According to r2SCAN+rVV10, BeSnN2 [P3m1] has a density of 6.27 g/cm3, an energy relative to competing phases of 230 meV per atom and a cohesive energy (E_coh) of 4.55 eV/atom.

As measured, Zn (P63/mmc) has a cohesive energy of 130.4 kJ/mol (enthalpy of atomisation). As measured, Zn (hexagonal, P63/mmc) has a density of 7.133 g/cm³ (293 K). According to r²SCAN, hexagonal close-packed Zn (non-spin-polarized) has a density of 7.55 g/cm3, a cohesive energy (E_coh) of 1.46 eV/atom and a total DOS at the Fermi energy of 0.185 per eV per atom.

At the r²SCAN level, Zr3Nb2Ga3 [P63/mcm] shows a density of 7.35 g/cm3, an energy relative to competing phases of -9 meV per atom, a cohesive energy (E_coh) of 5.38 eV/atom and a total DOS at the Fermi energy of 0.44 per eV per atom.

At the r²SCAN level, La2Pd5Si2 [P4/mmm] shows a density of 8.64 g/cm3, an energy relative to competing phases of 24 meV per atom, a cohesive energy (E_coh) of 5.10 eV/atom and a total DOS at the Fermi energy of 0.45 per eV per atom.

At the r²SCAN level, Ti3C2Bi2 [R-3m] shows a density of 8.06 g/cm3, a cohesive energy (E_coh) of 5.52 eV/atom and a total DOS at the Fermi energy of 0.357 per eV per atom.

According to r2SCAN+U+rVV10, Co2MnSc6O12 [I41/amd] has a density of 4.18 g/cm3 and an energy relative to competing phases of 33 meV per atom.

According to r2SCAN+rVV10, Au3In [P63/mmc] has a density of 16.17 g/cm3, a cohesive energy (E_coh) of 3.66 eV/atom and a total DOS at the Fermi energy of 0.325 per eV per atom.

When Lu2Si2O7 (thortveitite type, monoclinic, C2/m) is measured, the density is 6.23 g/cm³. At the r²SCAN level, Lu2Si2O7 [Fd-3m] shows a density of 8.00 g/cm3, an energy relative to competing phases of 120 meV per atom and a cohesive energy (E_coh) of 6.81 eV/atom.